First-principles data

| Crystal | Symmetry | System | Functional | Remark | Result |
|---|---|---|---|---|---|
| LaScNi2Ga2 | P-3m1 | - | PBEsol | - | elastic constant C33 116.5 GPa; elastic constant C44 6.29 GPa; Drude plasma energy (mean over directions) 3.577 eV; Drude plasma energy (in the basal plane) 3.726 eV; Drude plasma energy (along c) 3.258 eV; resistivity times mean free path, ρλ (mean over directions) 14.88 10⁻¹⁶ Ω m² |
| Ti2WAl | Fm-3m | - | PBEsol+DMFT | - | largest lasting moment of a d shell in the paramagnet 0.081 μB; largest instantaneous moment of a d shell 1.611 μB; mass enhancement of the quasiparticles 1.120 |
| AlLaSeS | Pm | - | LDA | doubtful: it includes the strain energy of another functional's geometry | energy of mixing from LaAlSe2 and LaAlS2 in the P21/m structure 18.77 meV/atom |
| AlHI | Immm | at the lattice parameters of InHI | GW (G₀W₀@r2SCAN) | - | computed band gap 2.36 eV |
| SnAlTe$_3$ | P$\bar{3}$1m | - | r2SCAN+rVV10 | without LO-TO splitting | highest zone-center phonon frequency 277 cm⁻¹ |
| IrHf$_2$ | I4/mcm | - | rev-vdW-DF2 | doubtful: it includes the strain energy of another functional's geometry | formation energy -0.72 eV per atom |
| B6P2AsSb3 | P3m1 | - | PET-OMat-S (machine-learned potential) | - | lowest optical phonon at the zone centre (negative if imaginary) 62.58 cm⁻¹ |
| CsSnH | Ama2 | +0.75% shear strain between [010] and [100] | PBEsol | - | lowest optical phonon at the zone centre (negative if imaginary) 39.75 cm⁻¹ |
| SbRuO3 | No. 161 | - | PBEsol | - | elastic constant C33 179.3 GPa; elastic constant C44 101.6 GPa; highest zone-centre vibration of the computed cell 581.7 cm⁻¹; Poisson's ratio (Hill average) 0.324; longitudinal speed of sound in a polycrystal 5.610 km/s; transverse speed of sound in a polycrystal 2.860 km/s |
| PtSnTi$_2$S$_8$ | P3m1 | - | rVV10 | - | shear modulus (Hill average) 25.15 GPa; Young's modulus (Hill average) 63.14 GPa; elastic constant C11 140.4 GPa; elastic constant C12 37.15 GPa; elastic constant C13 17.63 GPa; elastic constant C33 39.54 GPa |
| SnLaAg | P6$_3$/mmc | - | optB88-vdW | doubtful: it includes the strain energy of another functional's geometry | formation energy -0.56 eV per atom |
| Zr2N | P42/mnm | - | SG4 | - | density of states within about 0.2 eV of the Fermi level 0.507 states/eV per atom |